Computed values

* aqueous silicon oxynitride etch step in which water breaks the Si-N bond of the model cluster Si(OSiH$_3$)$_2$(NH$_2$)-NHSiH$_3$ with the help of H$_3$PO$_4$, 3 further explicit waters, etchant at 1 mol/L, associative path: ωB97M-V/SMD//B3LYP-D4 (remark: this method missed its lab check; probably overstates the barrier, as another protonated group would leave first; ωB97M-V's Si-N barriers are far below those from measured etch rates) gas-phase electronic contribution to ΔG‡ at 25 °C 115.8 kJ mol⁻¹, implicit solvation term in ΔG‡ (25 °C) -67.9 kJ mol⁻¹, zero-point vibrational energy (ZPVE) contribution to the Gibbs energy of activation at 25 °C -6.5 kJ mol⁻¹, thermal enthalpy contribution to ΔG‡ at 25 °C -2.4 kJ mol⁻¹, -TΔS term in the Gibbs free energy barrier at 25 °C 4.9 kJ mol⁻¹
* Y on W's site in free-standing monolayer 2H-WS2: HSE06 hybrid DFT (remark: such values missed their lab check) (+/0) CTL above the VBM -0.04 eV, (+/0) CTL below the CBM 2.40 eV, vacuum-referenced (+1/0) charge transition level -6.16 eV, (0/−) CTL above the VBM 0.98 eV, (0/−) CTL below the CBM 1.38 eV, vacuum-referenced (0/-1) charge transition level -5.13 eV
* α-cristobalite SiO$_2$ cut along the (101) plane and hydroxylated to 4.9 Q³ Si–OH groups per nm², etch step (*O)3Si(OH) + HCOOH(g) → (*O)2Si(OCHO)(OH) + *OH (HCOOH breaking the Si-O back bond), 1.63 nm² cell: RPBE//r2SCAN+rVV10 (remark: r2SCAN+rVV10 missed its lab check on barriers) forward barrier from the adsorbed state 1.90 eV, E(TS) − E(separated reactants) 1.53 eV, reverse activation barrier -0.05 eV, overall barrier height (largest energy of any state relative to any preceding state) 1.95 eV
* InGaZnO$_4$ quenched into the amorphous state at 3 K ps⁻¹, In atom (neighbours O at 2.05, 2.14, 2.15, 2.15 and 2.31 Å; nearest metal Zn at 2.97 Å; 2.11 Å from the defect) with the most spin in its sphere at an O vacancy holding one H (charge 0; as H on metal; the missing O was bonded to 3 In; nearest metals In at 2.1 Å, In at 2.1 Å, In at 2.2 Å, Zn at 2.9 Å and Ga at 3.5 Å): LAK on r2SCAN geometries (remark: a learned potential made the glass; it may ionize in a larger cell; this form is never the stable one in HSE06) s-channel spin population in the atom's projector augmented-wave sphere 0.037 electrons, n$_p$↑ − n$_p$↓ within the atomic PAW sphere 0.037 electrons, d-projected spin population within the atomic PAW sphere 0.011 electrons
* NH$_3$ on the hydroxylated (111) surface of cubic bixbyite In$_2$O$_3$, 3.4 bridging OH nm⁻², coverage 0.56 per nm², intact: RPBE-D3//r2SCAN+rVV10 (remark: not checked against measurements) adsorption energy, defined as E(adsorbate/surface) − E(surface) − E(free adsorbate) -0.89 eV
* α-AlF$_3$(01$\bar{1}$2) decorated with a single added AlF$_3$ unit, ligand transfer F* + SiCl4 → Cl* + SiFCl3, which hands Cl to the added Al atom (originally bonded to 5 F), 1.92 nm² cell: rev-vdW-DF2//r2SCAN+rVV10 (remark: not checked against measurements) adsorption energy of the unreacted molecule (negative = exothermic) -0.53 eV, ΔE from separated reactants to adsorbed products, prior to desorption -0.34 eV, reaction energy with the surface in its lowest-energy configuration found, separated reactants to separated products -0.16 eV
* a Si dangling bond (backed by three Si) near the interface of SiO2 on Si0.75Ge0.25(001) strained to Si, 0.8 Å into the Si0.75Ge0.25 from interface 2, total charge 0, reaction: Si• + H2O → Si-OH + H: LC-ωPBE (remark: one path at one site in one model; the bonds that change differ from those named; the released atom ends up bonded, not free; the reactants have a lower arrangement; not checked against measurements) forward activation energy 0.91 eV, reaction energy -0.13 eV
* an intermediate of the gas-phase oxidative addition RhCl3 + SiH4 → RhH(SiH3)Cl3, singlet, with both the old and the new bonds: PBE0-D3(BJ)//ωB97X-D3(BJ) (remark: not checked against measurements; a ground state's spin is unsure) enthalpy change from the free reactants at 298 K -73.5 kJ mol⁻¹
* 4H-SiC, interstitial C (C$_{i}$), 4H polytype, charge 0, spin 1, about Cs symmetry, nucleus: Si with 4 C at 1.85 to 1.89 Å, 5.33 Å from the atom with the most spin, mean of 4 alike: HSE06 hybrid DFT (remark: the isotropic part lacks core polarization) ²⁹Si principal hyperfine coupling constant (smallest in magnitude) -13.2 MHz, ²⁹Si principal hyperfine coupling constant (intermediate in magnitude) -13.3 MHz, silicon-29 hyperfine interaction along the principal axis of strongest coupling -16.0 MHz
* ZrIr in Cmcm: r2SCAN+SOC (remark: not checked against measurements) (ħω_p,a)² 30.6 eV², ħ²ω_p² (Drude, E ∥ b) 4.79 eV², (ħω_p,c)² 12.6 eV²
* amorphous Al$_2$O$_3$ with 7.2 OH/nm², reaction O-H* + Mo(NMe2)4 → O-Mo(NMe2)3* + HNMe2 (Mo(NMe2)4 = tetrakis(dimethylamido)molybdenum) at a full inhibitor layer of (dimethylamino)trimethylsilane (bound by SiMe3(NMe2) + H* → SiC3H9* + C2H7N; 2.7 per nm²), 1.11 nm² cell: r2SCAN+rVV10 (remark: one patch of a glass that a learned potential made; the slab has a lower form) reacting H–N bond distance at the saddle point 1.52 Å, reacting Mo–O bond distance at the saddle point 2.35 Å, reacting O–H bond distance at the saddle point 1.06 Å, reacting Mo–N bond distance at the saddle point 2.21 Å
* Ti(N(CH3)2)2Cl2 adsorbed on N/Ti-terminated TiN(100): RPBE//rev-vdW-DF2 (remark: the same calculation in rev-vdW-DF2 missed its lab check) energy of adsorption (negative = exothermic) -0.64 eV, formation energy referenced to solid Ti and gas-phase CH$_4$, NH$_3$, HCl and H$_2$ 0.40 eV
* 3-atom Rh cluster on chlorinated monoclinic HfO2(-111), with 2.3 terminal Cl and 6.9 bridging Cl per nm², lowest form found, including any reaction with the surface: r2SCAN+rVV10 (remark: this method missed its lab check; may include a change of the surface itself; an atom lies within the surface; it reacts with the surface, and a lower structure may well be missing) E$_b$ = [n E$_{adatom}$/slab − E$_{cluster}$/slab − (n − 1) E$_{slab}$]/n 0.78 eV
* amorphous TiO$_2$ with 4.1 OH/nm², reaction AcOH → OAc* + H* (by O-H scission; AcOH = acetic acid), 1.46 nm² cell, gas at 10 Pa: transition-state theory on r2SCAN+rVV10 (remark: this method missed its lab check on sticking probabilities; one patch of a glass that a learned potential made; the product can fall back, so it assumes a further step that takes 1 s; with estimated vibrations) log10 of the site-normalised net rate (s⁻¹) at 150 °C, parallel reactions not considered -0.7, log10 of the site-normalised net rate (s⁻¹) at 250 °C, parallel reactions not considered -2.2, log10 of the site-normalised net rate (s⁻¹) at 350 °C, parallel reactions not considered -4.2, log10 of the site-normalised net rate (s⁻¹) at 450 °C, parallel reactions not considered -5.6
* reaction [Fe(H$_2$O)$_6$]³⁺ + H$_3$SiO$_4$⁻ ⇌ [Fe(H$_3$SiO$_4$)(H$_2$O)$_5$]²⁺ + H$_2$O in aqueous solution, ligand, in any protonation state: silicate: ωB97M-V/SMD//B3LYP-D4 with 12 explicit outer waters (remark: this method missed its lab check; the method's mean absolute error on like measurements is 1.8 log units) log K for binding at 25 °C 9.0, Δ$_r$G° at 25 °C -51.4 kJ mol⁻¹
* c-Si, pair made of F at an interstitial site and a lattice vacancy (F$_{i}$–V$_{Si}$), charge -1, spin 1, about C3v symmetry, nucleus: Si with 4 Si at 2.36 to 2.37 Å, 2.36 Å from the atom with the most spin, mean of 6 alike: HSE06 hybrid DFT integrated spin magnetization in the atom's Voronoi volume 0.038 electrons, net s-electron spin within the atom's projector augmented-wave sphere 0.001 electrons, N$_p$↑ − N$_p$↓ in the atom's PAW sphere 0.007 electrons, d-orbital spin population in the atom's PAW sphere 0.003 electrons
* gaseous GeH2F2, name: difluorogermane: ωB97M-V//ωB97X-D3(BJ) ΔE for cation relaxation from the neutral equilibrium structure -0.55 eV
* pair of neutral S and Rh atoms in vacuum, lowest electronic state found, head-on collision, by centre-of-mass energy: scalar-relativistic CCSD(T) (remark: not checked against measurements) apsis of the collision at 1000 eV 0.548 Å, apsis of the collision at 3000 eV 0.3748 Å
* NiAl in No. 221, surface step with line direction [1$\bar{1}$0] on the (110) plane, unreconstructed, one layer high, from the vicinal (5 5 -1) surface with terraces 14.3 Å wide, second lowest-energy edge termination in PBEsol at midway chemical potentials, whose least coordinated atom is Ni with 7 neighbours, with 0.5 fewer Al atoms per period than the crystal and its terraces would have: r2SCAN+rVV10 on rescaled PBEsol geometries (remark: this method missed its lab check) step formation energy per period at chemical potentials midway between the elemental limits 971 meV, ledge energy per unit length at the centre of the chemical potential window set by the pure elements 240.4 meV/Å, ledge energy per edge period in equilibrium with a pure nickel reservoir 627 meV, ledge energy per edge period in equilibrium with a pure aluminum reservoir 1316 meV
* amorphous Si$_3$N$_4$ surface with 4.3 NH$_2$ nm⁻² and 4.3 NH nm⁻², reaction N-H* + PCl3 → N-PCl2* + HCl, 1.16 nm² cell: optB88-vdW//r2SCAN+rVV10 (remark: not checked against measurements; its edge-sharing tetrahedra may be unusually reactive; one patch of a glass that a learned potential made; the adsorbed by-product has given its proton to another atom; the slab has a lower form) reaction energy to the adsorbed products, relative to the separated reactants -2.06 eV, by-product desorption energy 1.30 eV
* Cr-doped, O-deficient tetragonal ZrO$_2$ (P42/nmc) with Cr on 6.25% of cation sites and compensating vacancies on 1.56% of O sites, stress-free, one quasi-random Zr30Cr2O63 cell: DFT (PBEsol) (remark: not checked against measurements) shortest pseudocubic lattice parameter 5.066 Å, b$_{pc}$ (a$_{pc}$ ≤ b$_{pc}$ ≤ c$_{pc}$) 5.069 Å, length of the longest pseudocubic cell edge 5.174 Å
* Ni in Fm-3m, Pd on Ni's site: RPBE (remark: this method missed its lab check) formation energy change ΔE$_{form}$ for a -1.5% hydrostatic change in cell volume 90 meV, formation energy change ΔE$_{form}$ for a +1.5% hydrostatic change in cell volume -86 meV, formation energy relative to the unstrained crystal at -2% biaxial strain in the (111) plane 181 meV, formation energy relative to the unstrained crystal at +2% biaxial strain in the (111) plane -154 meV, change in defect formation energy at -1% strain under uniaxial stress along [100] 17 meV, change in defect formation energy at +1% strain under uniaxial stress along [100] -16 meV
* reaction Ru(PhEt)(chd)* → Ru(cyclo[CH2CHCHCHCHCH])(PhEt)* + H* on Ru(0001) precovered with 5.0 O per nm², 1.59 nm² cell, PhEt: ethylbenzene, chd: 1,3-cyclohexadiene: r2SCAN+rVV10//rev-vdW-DF2 (remark: the same calculation in rev-vdW-DF2 missed its lab check on clean surfaces' barriers; any barrier to entering the layer is left out) apparent activation barrier, referenced to the gas-phase reactant -0.64 eV
* 4-layer stack of H-MoTe2 in AbA BcB CaC AbA stacking, sites lettered from the bottom, anions in capitals, in an applied vertical field D/ε0, positive upward, atoms held fixed: HSE06 on r2SCAN+rVV10 geometries (remark: not checked against measurements) out-of-plane electronic polarisability per unit area over ε_0 (gradient of the potential step against field) 25.01 Å
* ordered Hf$_{0.5}$Zr$_{0.5}$O$_2$ in No. 7, Ga hopping between interstitial positions, an ordered alloy, path: the lowest for long-range travel along one line, charge +1: DFT (PBEsol) (remark: a rival form or path lies close; not checked against measurements) lowest eigenvalue of the saddle-point elastic dipole tensor relative to the orientation-averaged ground state (positive for lattice expansion) 3.6 eV, middle eigenvalue of ΔP = P$_{saddle}$ − ⟨P$_{ground}$ state⟩, with ⟨ ⟩ the average over orientations (positive for lattice expansion) 14.1 eV, largest principal value of the saddle-point elastic dipole tensor relative to the orientationally averaged ground-state dipole tensor (positive for lattice expansion) 15.5 eV
* MnP-type NiSi, Cd atom occupying a Ni lattice site (Cd$_{Ni}$): DFT (PBEsol) (remark: not checked against measurements) relaxation volume 12.2 Å^3, formation energy sensitivity to equibiaxial tensile strain in the (001) plane, ∂E$_{form}$/∂ε -184 meV/%, dE_f/dε (uniaxial stress ∥ [100], tensile ε > 0) -42 meV/%
* AlMe3 adsorbed on Mo(110), with half a layer of O in threefold hollows (2×1), coverage 0.89 per nm², intact: rev-vdW-DF2 (remark: not checked against measurements; at best metastable, as a reacted form is lower in r2SCAN+rVV10) ΔE$_{ads}$ relative to ½ Al2(CH3)6(g) -0.81 eV
* sinoite (Si$_2$N$_2$O), vacancy on the O sublattice (V$_{O}$), charge +1, spin 1/2, about Cs symmetry, nucleus: N with 3 Si at 1.69 to 1.75 Å, 1.69 Å from the atom with the most spin, mean of 2 alike, the lower in isotropic coupling's size of 2 such: r2SCAN on HSE06 geometries (remark: this charge is never the stable one) ¹⁴N quadrupole coupling constant e²qQ/h -1.90 MHz, integrated spin magnetization in the atom's Voronoi volume 0.055 electrons
* Si$_3$N$_4$ on the polar planes of GaN, N atom (bonded to 1 H at 1.03 Å, 2 Si at 1.84 to 2.10 Å and 1 Ga at 2.03 Å; 3.4 Å from the defect's centre; 1.4 Å into the amorphous Si3N4 from the interface at the Ga face (0001) of GaN) at a Ga dangling bond (backed by three N) (charge -1; 0.5 Å into the GaN from the interface at the Ga face (0001) of GaN) in a stack: PBEsol ΔSCF on HSE06 geometries (remark: atoms' shifts narrowly missed their lab check; one small model of the interface; the defect has rebonded away from its first site) ΔBE (N 1s, same atom, with defect minus without) -0.99 eV, initial-state part of the defect-induced N 1s BE shift (same atom, with vs. without the defect) -0.88 eV, N 1s ΔBE, final-state part (with defect minus without, same atom) -0.11 eV
* dissociative attachment of a free electron to MoF$_5$Cl (gas phase, products MoF$_4$Cl⁻ and F): B2GP-PLYP-D3(BJ)//ωB97X-D3(BJ) (remark: not checked against measurements) minimum energy thermochemically required for the reaction at 0 K -0.04 eV
* adsorbate-free W(110), C atom (bonded to 2 H, C and S) of intact adsorbed EtSH, coverage 0.88 per nm²: r2SCAN ΔSCF on r2SCAN+rVV10 geometries (remark: not checked against measurements; at best metastable, as a reacted form is lower) core-level C 1s binding-energy shift (relative to C bonded to 2 H, C and S in gaseous EtSH, after adding the adsorbate-free surface's work function) -1.53 eV, initial-state part of the C 1s shift (relative to C bonded to 2 H, C and S in gaseous EtSH, after adding the adsorbate-free surface's work function) 1.37 eV, final-state (screening) part of the C 1s shift (relative to C bonded to 2 H, C and S in gaseous EtSH, after adding the adsorbate-free surface's work function) -2.90 eV
* bare monoclinic WO3(001), ordered monolayer of the thiol C4H10S (R-SH → RS* + H*, R = butyl, H* on a surface anion), 3.69 molecules per nm², 2 per cell: optB88-vdW on rev-vdW-DF2 geometries (remark: this kind of calculation missed its lab check; such changes were mostly too negative; protons moved, so the layer isn't quite the equation's product) coating-induced vacuum level shift without band bending -1.93 eV